Simulation summary

[PBEsol] Ag₆SnSb (P4/mmm), Pb substitutional on Sn, 1 in 4 (remark: doubtful): density of states within about 0.4 eV of the Fermi level = 0.274 states/eV per atom
[r2SCAN] In₂Al₂PAs₃ (P3m1), neutral As-on-In antisite (site 2 of 2), 32-atom cell: theoretical widest gap near the Fermi level = 0.483 eV, theoretical gap between filled and empty levels = 0.483 eV
[r2SCAN] Mg₂Pd₉In (P4/mmm), neutral Mg monovacancy, 24-atom cell: density of states within about 0.4 eV of the Fermi level = 0.836 states/eV per atom
[BEEF-vdW] La₄SnSb₂ (I4̄2d), neutral Sn-on-Sb antisite, 28-atom cell: density of states within about 0.4 eV of the Fermi level = 0.934 states/eV per atom
[HSE06+D3(BJ)] NbI5 (P21/c), Se substituting for I (site 2 of 5), 1 in 20: substitution energy = 1.49 eV
[HSE06] Ta₁₁Nb(010) surface (Cmmm), 13.9 Å film: work function = 4.93 eV
[r2SCAN] K2Ni4TeSe3 (Amm2): mean distance from Se to its 4 nearest neighbours = 2.361 Å
[LDA] Mg₂ZnHgSe₄ (Cm) (remark: doubtful: it includes the strain energy of another functional's geometry): energy of mixing from MgHgSe2 and MgZnSe2 in the Cm structure = 5.499 meV/atom
[r2SCAN+D3(BJ)] 2H-NbSe2 (P63/mmc), Sc substituting for Nb, 12.5% Sc (remark: doubtful: the cells may differ in a second way, such as a distortion that only some of them made, so their differences needn't come from the stated change): density of states within about 0.4 eV of the Fermi level = 0.511 states/eV per atom
[r2SCAN] IrF4 (Fdd2), (100) surface, 9.4 Å film: net moment = 0.40 μB per atom
[PBEsol] SnGe₂SiSe₈ (P2), Cl substitutional on Se (next to 1 Si and 1 Sn), 1 in 16: substitution energy = -0.13 eV
[LDA] Co₂AuAgSn₄ (P2/m), neutral Ag monovacancy, 32-atom cell: density of states within about 0.4 eV of the Fermi level = 0.717 states/eV per atom
[GFN1-xTB (tight binding)] NbWMo₂Se₈ (Cm), neutral Se monovacancy (site 4 of 8), 24-atom cell: density of states within about 0.4 eV of the Fermi level = 0.548 states/eV per atom
[r2SCAN] Ti₃MoPt(110) surface (Cmcm), 8.5 Å film: work function = 3.96 eV
[WC] LaY₂Lu₃N₆ (C2/m) (remark: doubtful: it includes the strain energy of another functional's geometry): energy of formation = -2.04 eV per atom
[PET-OMat-S (machine-learned potential)] Fe₃InSnPb (Amm2): elastic Debye temperature = 281.0 K